First-principles data

r2SCAN+rVV10 shifted to the HSE06 gap gives orthorhombic In4AsP3 (#38) a refractive index in the long-wavelength limit of 3.11, an electronic dielectric constant of 9.68, a refractive index n (λ = 589 nm) of 3.50, an optical birefringence (λ → ∞) of 0.002, a birefringence at 589 nm of 0.010 and a threshold energy for direct absorption of 1 per micrometer of 1.17 eV.